Calculated properties

Formula; Functional; Remark; Segregation energy from its most stable site in bulk Rh (negative if bound) [eV]
Si diffusing along the Σ7 (321) grain boundary with symmetric tilt about [-111] in face-centred cubic Rh; DFT (PBEsol); the same calculation in r2SCAN missed its lab check; -0.89